Relaxed structures from a DFT study of these cases:
- an O vacancy with added H near the interface of amorphous Al2O3 on amorphous SiO2
- an O vacancy near the interface of amorphous Al2O3 on amorphous SiO2

They can include metastable forms and reference structures, such as a clean host or a free molecule. Learned potentials proposed many of the starting structures, and made any amorphous part.

A periodic cell (Al52HO147Si35, charge +2, net moment 1 μB), relaxed in HSE06:
235
Lattice="11 0 0 0 11 0 0 0 24.3453" pbc="T T T"
O 4.541 2.405 0.026
Al 5.501 0.925 0.122
Al 2.843 2.966 0.213
H 7.711 8.511 0.209
O 4.164 8.769 0.222
Al 6.027 3.596 0.333
Si 8.881 5.106 0.297
O 1.261 2.124 0.371
O 3.435 6.153 0.626
O 2.662 10.593 0.643
Al 1.106 0.423 0.835
Al 10.672 2.887 0.841
O 7.638 4.303 1.024
O 8.245 8.655 1.006
Al 9.839 7.805 1.085
O 9.592 1.612 1.191
O 9.436 6.09 1.527
O 1.967 8.195 1.549
Al 4.153 9.877 1.728
O 5.121 0.382 1.774
O 2.845 3.509 1.901
O 5.516 4.026 1.981
Al 2.538 6.597 2.041
O 10.992 3.651 2.408
O 10.59 8.572 2.448
O 0.78 0.007 2.549
Al 8.573 1.34 2.532
O 5.705 8.643 2.497
Al 7.417 9.22 2.523
O 7.499 10.946 2.715
Al 1.318 9.281 2.836
Al 7.143 4.211 2.856
Al 10.287 5.241 2.897
O 1.309 5.638 2.869
Al 4.206 3.615 2.985
O 7.161 2.355 3.079
Al 1.593 3.833 3.153
O 3.141 9.883 3.178
Al 5.934 1.004 3.298
O 3.675 6.816 3.468
O 8.712 4.534 3.604
Al 5.414 7.271 3.58
O 8.294 8.312 3.734
O 9.664 1.434 3.921
O 4.556 2.179 3.923
O 6.172 5.596 3.871
Al 0.394 1.013 3.953
O 1.679 2.241 4.088
Al 10.206 8.052 4.145
O 3.125 4.316 4.302
O 10.189 6.315 4.278
O 1.004 8.53 4.412
O 5.49 10.841 4.637
Al 3.816 10.301 4.724
Al 3.064 5.991 4.959
Al 3.188 2.3 5.122
O 5.974 7.815 5.245
Al 9.335 2.431 5.342
Al 9.11 5.23 5.294
O 10.71 3.5 5.378
O 0.293 10.952 5.399
Al 7.895 8.287 5.465
O 3.42 8.815 5.591
O 2.988 0.55 5.672
Al 6.227 5.876 5.669
O 9.772 8.581 5.831
O 7.913 10.082 5.859
O 8.211 3.651 5.954
O 7.893 6.476 5.958
Al 1.724 8.359 5.971
O 4.425 6.207 6.134
O 1.913 6.616 6.243
Al 6.413 10.899 6.214
Al 9.64 10.438 6.259
Al 1.545 0.152 6.616
O 9.452 1.253 6.617
O 6.423 1.517 6.722
O 3.361 3.12 6.681
O 10.157 5.514 6.746
Al 4.636 8.176 6.67
O 5.939 4.476 6.798
Al 10.846 3.946 7.041
Al 6.999 3.072 7.088
O 5.718 9.536 7.1
Al 4.287 4.542 7.415
O 1.578 9.516 7.352
O 1.187 1.483 7.675
O 1.389 4.242 7.738
Al 9.73 6.696 7.9
Al 1.757 5.919 8.003
O 9.993 10.468 8.036
Al 10.405 1.276 8.259
Al 2.387 2.825 8.272
O 9.981 3.066 8.332
O 3.909 8.605 8.351
O 3.457 5.769 8.457
O 8.701 8.023 8.473
O 0.363 6.902 8.585
O 7.232 3.299 8.884
O 4.215 3.481 8.94
O 8.614 5.608 8.854
Al 5.604 9.401 8.881
Al 2.41 9.322 8.963
Al 8.86 9.66 9.096
O 7.215 10.235 9.201
Al 8.861 3.925 9.395
Al 7.674 6.968 9.466
O 6.114 7.77 9.595
O 4.966 10.912 9.623
Al 5.742 3.559 9.847
O 1.84 2.69 9.949
O 2.375 10.799 9.918
O 10.773 0.965 10.086
O 1.675 5.41 10.219
Al 3.623 5.281 10.254
O 1.881 8.168 10.273
Al 6.586 0.487 10.397
O 5.506 5.189 10.434
Al 0.647 6.859 10.383
O 8.215 1.136 10.7
O 9.454 9.798 10.702
Al 1.51 1.167 10.782
O 9.755 4.057 10.891
Si 9.568 0.344 11.079
O 5.832 2.288 11.058
Al 3.964 10.756 11.072
O 7.689 6.686 11.175
O 3.951 6.827 11.167
O 10.214 7.189 11.21
Al 1.403 3.873 11.306
Al 5.792 6.874 11.263
Si 2.874 7.949 11.62
O 3.233 4.086 11.678
O 3.599 9.291 11.913
O 5.753 10.832 11.865
O 3.02 0.926 12.019
O 7.536 3.869 12.112
O 0.84 2.253 12.176
Si 8.969 6.992 12.189
Si 9.107 4.19 12.377
Si 6.375 2.867 12.535
O 10.028 0.544 12.609
O 1.849 7.271 12.647
O 0.824 4.851 12.653
O 5.95 7.695 12.807
O 9.16 5.645 13.05
O 8.521 8.179 13.166
Si 10.664 1.88 13.277
O 5.265 3.789 13.271
Si 3.66 3.971 13.267
Si 6.042 0.178 13.428
O 6.831 1.606 13.43
O 9.633 3.089 13.397
Si 1.586 5.917 13.558
Si 3.187 1.06 13.656
Si 7.02 8.358 13.803
O 3.054 2.642 13.971
O 3.043 5.282 13.999
O 4.612 0.467 14.106
O 6.833 9.963 14.074
O 2.106 0.176 14.442
O 0.027 1.569 14.804
O 0.685 6.431 14.764
O 6.992 7.701 15.27
Si 1.043 0.601 15.589
Si 0.046 6.523 16.226
O 0.347 10.325 16.236
O 9.878 5.42 16.442
O 10.403 7.979 16.52
O 1.783 1.41 16.749
Si 6.914 7.85 16.864
O 1.248 6.291 17.265
O 5.464 7.325 17.331
Si 10.76 9.318 17.344
O 7.183 9.425 17.285
O 7.857 6.727 17.537
O 8.211 1.194 17.639
O 1.793 3.784 17.736
Si 8.89 5.517 17.727
O 8.222 4.025 17.931
O 3.283 8.349 18.033
Si 1.925 2.237 18.1
O 9.517 9.986 18.108
Si 8.032 10.586 18.081
Si 1.951 5.282 18.284
O 3.508 5.716 18.352
Si 4.297 7.134 18.382
O 0.779 8.967 18.542
Si 8.095 2.543 18.595
O 3.377 1.953 18.762
O 9.797 6.061 18.962
Si 2.269 9.002 19.092
O 0.836 1.737 19.219
O 6.658 2.308 19.344
O 2.686 10.512 19.384
O 7.322 10.74 19.546
O 1.198 5.343 19.729
O 9.198 2.526 19.811
Si 3.407 0.833 19.924
O 4.826 7.269 19.937
Si 6.434 0.935 20.187
Si 10.741 5.843 20.246
O 4.905 0.499 20.302
O 2.449 8.117 20.451
Si 0.906 1.476 20.826
O 9.86 4.81 21.113
Si 3.831 7.675 21.145
O 2.497 1.36 21.186
Si 9.686 3.241 21.183
O 10.99 7.043 21.266
O 0.135 0.172 21.373
O 0.144 2.672 21.597
O 6.8 1.179 21.73
O 4.473 8.936 21.956
O 8.566 2.984 22.336
O 3.758 6.487 22.266
O 9.973 9.118 22.29
Si 0.059 7.938 22.589
Si 10.319 10.633 22.667
Si 7.88 1.615 22.81
Si 6.617 6.258 22.93
O 1.579 8.416 22.919
O 8.957 0.455 22.972
O 2.9 4.203 23.36
Si 5.242 9.015 23.355
Si 3.759 5.515 23.547
O 8.09 5.927 23.49
O 6.326 7.785 23.466
O 5.502 5.111 23.638
O 5.86 10.444 23.666
O 10.551 7.296 23.973
O 0.17 10.576 24.034
O 6.939 1.995 24.146
O 10.085 4.182 24.218
Al 2.358 8.957 24.316

A periodic cell (Al52HO147Si35, net moment 1 μB), relaxed in HSE06:
235
Lattice="11 0 0 0 11 0 0 0 24.3453" pbc="T T T"
Al 2.514 8.499 0.015
Al 5.243 0.966 0.146
Al 2.472 2.985 0.163
O 3.014 6.304 0.24
O 4.362 8.668 0.194
Al 6.153 3.854 0.264
Si 8.96 5.178 0.328
O 1.069 1.967 0.424
O 3.995 2.126 0.502
O 2.622 10.27 0.64
H 6.19 6.768 0.713
Al 1.134 0.203 0.787
Al 10.497 2.778 0.881
O 7.678 4.397 1.01
O 9.259 1.645 1.148
O 8.135 8.327 1.102
Al 9.883 7.763 1.207
O 9.543 6.048 1.601
O 5.191 0.195 1.746
O 1.982 8.02 1.657
O 2.659 3.713 1.808
Al 4.181 9.693 1.764
O 5.56 3.78 1.922
Al 2.417 6.316 1.935
Al 4.136 2.871 2.209
O 10.895 3.496 2.437
O 0.734 10.844 2.504
Al 8.512 1.235 2.607
O 5.646 8.517 2.632
O 10.566 8.52 2.581
Al 7.37 9.049 2.671
O 1.14 5.525 2.838
Al 5.294 6.691 2.832
O 7.502 10.795 2.764
Al 7.101 4.111 2.939
Al 10.3 5.142 2.938
Al 1.345 9.158 2.875
O 7.132 2.238 3.194
Al 1.495 3.705 3.209
O 3.149 9.814 3.21
Al 5.943 0.865 3.294
O 3.563 6.506 3.334
O 8.719 4.416 3.625
O 4.406 1.977 3.684
Al 0.375 0.84 3.917
O 9.655 1.31 3.949
O 1.669 2.004 3.899
O 6.25 5.531 3.897
O 8.304 8.321 3.964
O 10.166 6.246 4.294
Al 10.194 7.973 4.28
O 2.704 4.093 4.481
O 0.991 8.521 4.508
Al 3.849 10.298 4.728
O 5.546 10.803 4.685
Al 2.991 5.765 4.874
Al 3.13 2.352 5.016
Al 9.103 5.174 5.295
Al 9.419 2.353 5.373
O 10.862 3.32 5.391
O 0.262 10.867 5.451
O 2.975 0.542 5.628
Al 6.185 5.907 5.721
Al 7.858 8.192 5.696
O 3.537 8.82 5.662
O 4.379 5.71 5.887
O 7.96 6.368 5.942
O 8.361 3.616 6.006
Al 1.855 8.327 5.988
O 7.97 10.018 6.033
O 6.073 7.723 6.058
O 9.796 8.336 6.107
Al 6.51 0.002 6.224
O 1.967 6.595 6.193
Al 9.681 10.406 6.4
Al 1.579 0.137 6.606
O 6.554 1.631 6.632
O 9.491 1.215 6.7
O 3.509 2.961 6.709
O 10.251 5.471 6.698
Al 4.734 8.493 6.887
Al 10.953 3.931 7.002
O 6.095 4.564 7
Al 7.113 3.145 7.128
Al 4.341 4.534 7.3
O 5.631 9.948 7.262
O 1.665 9.506 7.374
Al 9.789 6.892 7.599
O 1.246 1.45 7.704
O 1.513 4.227 7.685
Al 1.827 5.929 7.904
Al 2.483 2.804 8.245
O 10.089 10.472 8.151
Al 10.482 1.303 8.303
O 10.1 3.098 8.346
O 3.536 5.852 8.366
O 0.421 6.944 8.467
O 8.75 8.108 8.494
O 3.994 8.739 8.52
O 8.694 5.69 8.735
O 7.356 3.288 8.939
O 4.255 3.606 8.991
Al 2.431 9.376 9.018
Al 5.695 9.586 9.004
Al 8.919 9.7 9.204
Al 8.967 4.043 9.323
O 7.305 10.366 9.334
Al 7.739 6.995 9.402
O 6.209 7.894 9.614
O 5.039 0.094 9.719
Al 5.838 3.637 9.829
O 1.921 2.718 9.94
O 2.413 10.85 9.972
Al 3.722 5.306 10.138
O 10.813 1.027 10.151
O 1.734 5.444 10.155
Al 0.661 6.873 10.239
O 1.893 8.19 10.295
O 5.619 5.272 10.402
Al 6.65 0.625 10.514
Al 1.557 1.228 10.805
O 9.524 9.857 10.805
O 8.275 1.202 10.915
O 9.754 4.152 10.875
O 5.911 2.395 11.102
O 7.778 6.739 11.132
O 4 6.843 11.124
Al 4.005 10.818 11.113
Si 9.639 0.401 11.179
Al 5.856 6.951 11.217
O 10.314 7.25 11.191
Al 1.504 3.95 11.269
Si 2.928 7.959 11.608
O 3.306 4.145 11.681
O 3.685 9.299 11.857
O 5.783 10.918 11.945
O 3.051 0.947 12.088
Si 9.048 7.064 12.143
O 0.923 2.358 12.179
O 7.574 3.974 12.235
Si 9.155 4.279 12.374
Si 6.42 2.953 12.596
O 0.897 4.948 12.598
O 10.18 0.604 12.688
O 1.991 7.364 12.76
O 6.018 7.756 12.776
O 9.246 5.738 13.039
O 8.582 8.245 13.135
Si 10.765 1.991 13.294
O 5.294 3.857 13.325
Si 3.691 4.019 13.276
O 9.714 3.18 13.384
Si 6.079 0.241 13.501
O 6.84 1.686 13.512
Si 1.633 5.978 13.56
Si 3.228 1.095 13.716
Si 7.084 8.409 13.78
O 3.103 2.682 13.998
O 3.059 5.301 14.04
O 6.889 10.011 14.105
O 4.645 0.493 14.196
O 2.137 0.218 14.505
O 0.13 1.727 14.834
O 0.682 6.421 14.768
O 7.051 7.725 15.241
Si 1.047 0.662 15.616
Si 0.001 6.552 16.205
O 0.249 10.41 16.198
O 9.814 5.475 16.452
O 10.376 8.027 16.453
O 1.782 1.391 16.83
Si 6.875 7.864 16.83
O 5.404 7.312 17.211
O 1.158 6.312 17.29
O 7.116 9.445 17.261
Si 10.707 9.361 17.297
O 8.204 1.217 17.633
O 7.804 6.764 17.565
O 1.659 3.785 17.773
Si 8.85 5.561 17.758
O 8.198 4.055 17.939
O 3.23 8.342 17.928
O 9.449 9.981 18.082
Si 7.973 10.607 18.061
Si 1.82 2.247 18.172
Si 1.862 5.292 18.298
O 3.429 5.707 18.279
Si 4.242 7.122 18.282
O 0.742 9.006 18.474
Si 8.025 2.569 18.588
O 3.248 2.012 18.894
O 9.748 6.098 19.002
Si 2.238 8.981 19.023
O 0.704 1.701 19.239
O 6.531 2.318 19.203
O 2.661 10.49 19.318
O 7.22 10.774 19.498
O 1.129 5.359 19.751
O 4.791 7.252 19.815
O 9.046 2.548 19.873
Si 3.294 0.803 19.969
Si 6.327 0.983 20.115
O 4.813 0.515 20.3
Si 10.68 5.859 20.306
O 2.408 8.057 20.345
Si 0.743 1.431 20.852
O 9.767 4.817 21.135
Si 3.777 7.541 21.054
O 2.323 1.218 21.225
Si 9.587 3.25 21.241
O 10.851 0.204 21.381
O 10.959 7.018 21.363
O 6.741 1.337 21.605
O 0.067 2.692 21.594
O 4.392 8.764 21.913
O 3.607 6.264 22.015
O 9.904 9.073 22.33
O 8.529 2.966 22.445
Si 0.073 7.973 22.658
Si 10.096 10.62 22.708
Si 7.701 1.639 22.821
O 1.599 8.456 22.908
O 8.672 0.375 22.995
O 2.62 4.098 23.242
O 6.668 8.447 23.207
Si 5.217 9.179 23.21
O 5.362 10.751 23.33
Si 3.614 5.36 23.365
O 5.125 4.811 23.636
O 8.255 6.286 23.696
O 6.613 2.107 24.045
O 10.673 7.386 24.101
O 10.95 10.633 24.051
O 10.089 4.163 24.233
Si 7.264 7.436 24.301

A periodic cell (Al52HO147Si35, net moment 1 μB), relaxed in HSE06:
235
Lattice="11 0 0 0 11 0 0 0 24.3453" pbc="T T T"
Al 2.401 8.421 0.039
Al 5.347 1.045 0.103
Al 2.473 2.934 0.16
O 2.801 6.41 0.237
O 4.235 8.743 0.279
O 1.009 1.982 0.366
Si 8.827 5.261 0.412
O 4.041 2.162 0.496
O 2.381 10.315 0.591
H 6.183 6.971 0.729
Al 0.875 0.235 0.762
Al 5.784 5.099 0.834
Al 10.462 2.806 0.876
O 8.193 8.413 1.127
O 9.444 1.491 1.212
O 7.487 4.679 1.177
Al 9.927 7.799 1.219
O 9.548 6.101 1.634
Al 3.836 10.028 1.577
O 5.139 0.212 1.711
O 1.917 8.071 1.725
O 2.623 3.667 1.805
Al 2.351 6.383 1.995
O 5.415 3.996 2.141
Al 4.133 2.866 2.191
O 10.883 3.53 2.425
O 0.635 10.884 2.519
Al 8.494 1.219 2.586
O 10.551 8.542 2.621
O 5.859 8.312 2.817
Al 7.434 9.037 2.758
O 7.472 10.79 2.782
O 1.133 5.532 2.889
Al 1.28 9.225 2.909
Al 7.087 4.097 3.023
Al 10.285 5.155 2.964
O 7.088 2.243 3.102
Al 5.32 6.694 3.054
Al 1.488 3.699 3.207
O 3.101 9.901 3.175
Al 5.92 0.836 3.257
O 3.568 6.489 3.341
O 4.38 1.942 3.661
O 8.723 4.406 3.662
Al 0.304 0.886 3.934
O 1.633 2.009 3.918
O 9.577 1.332 3.989
O 6.306 5.539 4.013
O 8.388 8.355 4.05
O 10.166 6.249 4.329
Al 10.206 7.98 4.333
O 2.698 4.083 4.485
O 0.993 8.545 4.536
Al 3.844 10.311 4.701
O 5.543 10.802 4.679
Al 2.986 5.745 4.899
Al 3.122 2.343 5.01
Al 9.116 5.175 5.337
Al 9.383 2.355 5.424
O 10.836 3.308 5.421
O 0.233 10.891 5.461
O 2.968 0.538 5.624
O 3.55 8.82 5.631
Al 6.212 5.915 5.818
Al 7.882 8.2 5.762
O 4.391 5.7 5.894
O 8.338 3.635 6.039
O 7.993 6.381 6.019
Al 1.871 8.329 6.002
O 6.09 7.722 6.126
O 7.969 10.022 6.079
Al 6.504 0.012 6.219
O 1.977 6.596 6.209
O 9.822 8.337 6.171
Al 9.68 10.413 6.438
Al 1.569 0.144 6.601
O 6.553 1.648 6.606
O 3.515 2.953 6.708
O 10.27 5.465 6.732
O 9.471 1.219 6.75
Al 4.73 8.522 6.887
Al 10.965 3.92 7.029
O 6.093 4.575 7.067
Al 7.102 3.145 7.164
Al 4.332 4.528 7.318
O 5.616 9.977 7.269
O 1.677 9.514 7.371
Al 9.79 6.894 7.617
O 1.246 1.451 7.71
O 1.532 4.224 7.689
Al 1.825 5.927 7.936
O 10.105 10.469 8.181
Al 10.488 1.303 8.334
Al 2.494 2.796 8.252
O 10.11 3.1 8.375
O 3.54 5.848 8.38
O 0.423 6.951 8.486
O 8.748 8.108 8.522
O 3.992 8.74 8.518
O 8.69 5.687 8.76
O 7.358 3.273 8.966
O 4.254 3.591 8.999
Al 2.431 9.378 9.022
Al 5.705 9.59 9.009
Al 8.928 9.698 9.229
Al 8.967 4.041 9.345
O 7.314 10.368 9.342
Al 7.737 6.994 9.425
O 6.208 7.9 9.634
O 5.05 0.096 9.725
Al 5.834 3.633 9.848
O 1.917 2.719 9.941
O 2.419 10.852 9.972
O 10.821 1.024 10.173
Al 3.723 5.312 10.152
O 1.733 5.449 10.152
Al 0.657 6.88 10.259
O 1.893 8.196 10.305
O 5.615 5.271 10.416
Al 6.659 0.624 10.528
Al 1.568 1.23 10.813
O 9.525 9.857 10.833
O 8.283 1.203 10.93
O 9.756 4.153 10.894
O 5.913 2.389 11.117
O 3.999 6.85 11.135
Al 4.014 10.818 11.113
Si 9.645 0.402 11.203
O 7.773 6.74 11.154
Al 5.854 6.954 11.237
O 10.309 7.254 11.212
Al 1.503 3.95 11.268
Si 2.927 7.967 11.62
O 3.306 4.147 11.682
O 3.682 9.308 11.869
O 5.794 10.907 11.954
O 3.074 0.971 12.064
O 0.93 2.361 12.185
Si 9.043 7.067 12.166
O 7.577 3.967 12.252
Si 9.156 4.28 12.392
Si 6.423 2.945 12.611
O 0.898 4.954 12.59
O 10.185 0.612 12.711
O 1.99 7.367 12.768
O 6.008 7.745 12.803
O 9.244 5.738 13.057
O 8.57 8.24 13.163
Si 10.776 2.001 13.306
O 5.293 3.851 13.332
Si 3.691 4.014 13.278
O 9.721 3.186 13.401
Si 6.076 0.231 13.513
O 6.839 1.676 13.526
Si 1.637 5.974 13.561
Si 3.227 1.095 13.696
Si 7.072 8.398 13.812
O 3.099 2.678 13.996
O 3.063 5.298 14.039
O 6.873 10 14.132
O 4.635 0.49 14.192
O 2.112 0.194 14.421
O 0.156 1.748 14.844
O 0.684 6.396 14.77
O 7.036 7.711 15.273
Si 1.059 0.634 15.57
O 0.227 10.392 16.121
Si -0.001 6.52 16.206
O 10.375 7.997 16.426
O 9.813 5.445 16.455
O 1.864 1.309 16.77
Si 6.874 7.828 16.867
Si 10.697 9.352 17.235
O 1.151 6.266 17.295
O 5.422 7.237 17.262
O 7.084 9.408 17.308
O 8.165 1.183 17.581
O 7.832 6.743 17.587
O 1.659 3.715 17.683
Si 8.862 5.523 17.771
O 8.207 4.019 17.937
O 3.202 8.236 17.877
O 9.445 9.966 18.023
Si 1.868 2.186 18.101
Si 7.968 10.585 18.057
Si 1.861 5.206 18.257
O 3.429 5.615 18.252
Si 4.22 7.041 18.284
O 0.746 9.03 18.403
Si 8.034 2.522 18.562
O 3.298 2.007 18.84
Si 2.244 8.979 18.931
O 9.766 6.038 19.022
O 2.746 10.476 19.13
O 0.757 1.605 19.151
O 6.553 2.297 19.208
O 7.303 10.774 19.532
O 1.139 5.225 19.715
O 9.092 2.435 19.81
O 4.695 7.2 19.839
Si 3.359 0.755 19.867
Si 6.365 0.965 20.13
O 4.863 0.43 20.21
Si 10.701 5.715 20.307
O 2.348 8.139 20.311
Si 0.807 1.321 20.762
Si 3.66 7.536 21.048
O 2.384 1.109 21.133
O 9.769 4.67 21.106
Si 9.639 3.093 21.199
O 10.927 0.082 21.28
O 0.042 6.802 21.422
O 0.152 2.589 21.503
O 6.676 1.347 21.634
O 3.341 6.249 21.957
O 4.355 8.656 21.974
O 9.949 8.922 22.171
O 8.676 2.725 22.431
Si 0.103 7.869 22.62
Si 10.104 10.475 22.552
O 8.649 0.131 22.747
Si 7.748 1.462 22.816
O 1.604 8.414 22.869
O 2.502 4.119 23.293
O 6.59 8.645 23.319
Si 5.067 9.249 23.261
O 5.014 10.819 23.311
Si 3.389 5.447 23.353
O 4.928 5.107 23.726
O 8.184 6.392 23.744
O 10.851 10.522 23.962
O 10.694 7.389 24.109
O 6.91 1.695 24.168
O 9.841 4.152 24.301
Si 7.292 7.628 24.319

A periodic cell (Al52HO147Si35, charge -1), relaxed in HSE06:
235
Lattice="11 0 0 0 11 0 0 0 24.3453" pbc="T T T"
Al 2.361 8.353 0.05
Al 5.356 0.975 0.123
Si 7.169 7.332 0.097
Al 2.525 2.922 0.178
O 2.701 6.377 0.211
O 4.195 8.681 0.308
O 1.075 1.966 0.421
Si 8.922 5.197 0.371
O 4.103 2.164 0.502
O 2.356 10.266 0.609
Al 0.879 0.218 0.75
Al 5.89 5.326 0.734
Al 10.518 2.777 0.885
O 7.595 4.58 1.12
O 9.492 1.461 1.21
Al 9.856 7.762 1.21
O 8.121 8.288 1.197
O 9.652 6.034 1.601
H 4.8 6.364 1.585
Al 3.814 9.962 1.594
O 5.111 0.164 1.731
O 2.688 3.705 1.808
O 1.96 8.045 1.769
Al 2.389 6.355 2.022
O 5.491 4.133 2.06
Al 4.248 2.97 2.15
O 10.904 3.496 2.449
O 0.602 10.863 2.509
Al 8.492 1.204 2.554
O 10.535 8.51 2.604
Al 7.403 9.014 2.739
O 7.469 10.78 2.776
Al 7.118 4.112 2.916
O 1.153 5.503 2.912
O 5.792 8.386 2.903
Al 1.256 9.204 2.898
O 7.087 2.243 3.042
Al 10.317 5.135 2.972
Al 5.215 6.772 3.092
Al 5.917 0.835 3.232
Al 1.526 3.685 3.192
O 3.065 9.911 3.196
O 3.483 6.556 3.479
O 4.422 2.02 3.633
O 8.719 4.405 3.666
Al 0.3 0.891 3.908
O 1.653 1.991 3.904
O 9.565 1.329 3.979
O 6.28 5.616 3.973
O 8.372 8.367 4.058
O 10.16 6.245 4.33
Al 10.181 7.977 4.311
O 2.684 4.076 4.52
O 0.955 8.555 4.544
Al 3.84 10.311 4.695
O 5.528 10.841 4.686
Al 3.144 2.348 4.989
Al 2.942 5.737 4.951
Al 9.089 5.184 5.322
Al 9.381 2.355 5.407
O 10.847 3.281 5.433
O 0.225 10.907 5.458
O 2.981 0.552 5.627
O 3.531 8.835 5.646
Al 6.188 5.921 5.784
Al 7.86 8.205 5.754
O 4.367 5.701 5.927
O 8.343 3.633 6.045
O 7.973 6.385 6.018
Al 1.851 8.339 5.993
O 6.073 7.725 6.144
O 7.953 10.026 6.094
Al 6.488 0.022 6.22
O 1.949 6.612 6.248
O 9.803 8.333 6.18
Al 9.67 10.417 6.426
Al 1.569 0.158 6.583
O 6.542 1.647 6.649
O 9.456 1.223 6.746
O 3.514 2.953 6.725
O 10.248 5.464 6.73
Al 4.714 8.528 6.889
Al 10.947 3.924 7.023
O 6.091 4.579 7.058
Al 7.1 3.153 7.162
Al 4.332 4.529 7.329
O 5.6 9.984 7.274
O 1.662 9.528 7.371
Al 9.771 6.907 7.596
O 1.238 1.448 7.716
O 1.511 4.23 7.699
Al 1.807 5.932 7.951
Al 2.473 2.797 8.24
O 10.089 10.474 8.178
Al 10.474 1.304 8.318
O 10.103 3.102 8.381
O 3.522 5.848 8.401
O 0.396 6.949 8.499
O 8.735 8.11 8.532
O 3.981 8.745 8.529
O 8.675 5.691 8.766
O 7.354 3.281 8.973
O 4.256 3.607 9.02
Al 2.413 9.381 9.015
Al 5.689 9.593 9.009
Al 8.912 9.703 9.221
Al 8.961 4.048 9.341
Al 7.724 6.997 9.428
O 7.298 10.37 9.351
O 6.196 7.904 9.65
O 5.034 0.096 9.736
O 1.913 2.723 9.941
Al 5.836 3.641 9.854
O 2.404 10.847 9.982
O 10.806 1.027 10.17
Al 3.72 5.305 10.157
O 1.712 5.452 10.172
Al 0.638 6.884 10.263
O 1.881 8.196 10.308
O 5.615 5.275 10.437
Al 6.644 0.623 10.532
Al 1.553 1.233 10.804
O 9.512 9.858 10.828
O 8.267 1.202 10.941
O 9.738 4.158 10.899
O 5.905 2.392 11.125
O 3.988 6.847 11.145
Al 3.995 10.812 11.116
Si 9.633 0.402 11.198
O 7.767 6.75 11.162
Al 5.845 6.958 11.246
O 10.309 7.26 11.241
Al 1.493 3.952 11.272
Si 2.913 7.963 11.622
O 3.295 4.147 11.692
O 3.665 9.305 11.883
O 5.781 10.905 11.961
O 3.065 0.973 12.067
O 0.918 2.359 12.183
Si 9.033 7.07 12.178
O 7.562 3.97 12.271
Si 9.142 4.282 12.397
Si 6.41 2.943 12.619
O 0.889 4.941 12.61
O 10.174 0.608 12.707
O 1.978 7.36 12.774
O 6 7.739 12.821
O 9.23 5.738 13.068
O 8.56 8.241 13.179
Si 10.764 1.998 13.302
O 5.279 3.844 13.345
Si 3.677 4.013 13.287
O 9.709 3.182 13.4
Si 6.062 0.229 13.519
O 6.826 1.674 13.534
Si 1.624 5.971 13.572
Si 3.214 1.094 13.697
Si 7.063 8.396 13.829
O 3.082 2.676 14.002
O 3.053 5.298 14.05
O 6.857 9.999 14.143
O 4.621 0.491 14.199
O 2.097 0.192 14.419
O 0.14 1.744 14.841
O 0.674 6.393 14.783
O 7.034 7.715 15.292
Si 1.052 0.64 15.574
O 0.227 10.399 16.138
Si 10.996 6.529 16.224
O 10.366 8.007 16.426
O 9.819 5.449 16.49
O 1.865 1.333 16.754
Si 6.878 7.832 16.89
Si 10.698 9.354 17.25
O 1.153 6.295 17.308
O 5.43 7.238 17.283
O 7.091 9.414 17.324
O 8.165 1.189 17.597
O 7.842 6.75 17.606
O 1.682 3.745 17.651
Si 8.871 5.532 17.812
O 3.222 8.256 17.884
O 8.215 4.027 17.973
O 9.449 9.973 18.038
Si 1.879 2.218 18.084
Si 7.971 10.593 18.08
Si 1.861 5.224 18.265
O 3.428 5.631 18.255
Si 4.225 7.052 18.309
O 0.752 9.013 18.402
Si 8.032 2.523 18.591
O 3.307 2.016 18.816
Si 2.25 8.983 18.94
O 0.755 1.674 19.13
O 9.771 6.06 19.058
O 2.717 10.496 19.115
O 6.546 2.298 19.221
O 7.303 10.782 19.549
O 1.129 5.213 19.715
O 9.081 2.418 19.837
Si 3.351 0.767 19.852
O 4.693 7.191 19.859
Si 6.353 0.966 20.148
O 4.853 0.422 20.184
Si 10.705 5.708 20.346
O 2.364 8.139 20.308
Si 0.798 1.34 20.734
O 2.376 1.136 21.107
O 9.756 4.652 21.104
Si 3.656 7.517 21.082
O 10.918 0.073 21.159
Si 9.62 3.079 21.233
O 0.13 2.567 21.527
O 0.067 6.755 21.488
O 6.635 1.352 21.655
O 3.304 6.209 21.944
O 4.392 8.604 22.002
O 10.015 8.924 22.111
O 8.637 2.718 22.447
Si 10.127 10.483 22.467
O 8.657 0.114 22.64
Si 0.156 7.894 22.628
Si 7.74 1.423 22.819
O 1.673 8.42 22.814
O 2.457 4.075 23.279
Si 5.098 9.145 23.326
O 5.058 10.726 23.348
Si 3.345 5.408 23.353
O 6.573 8.486 23.451
O 4.858 5.037 23.738
O 8.389 6.391 23.738
O 10.898 10.626 23.846
O 6.942 1.584 24.198
O 10.815 7.553 24.169
O 9.964 4.104 24.258
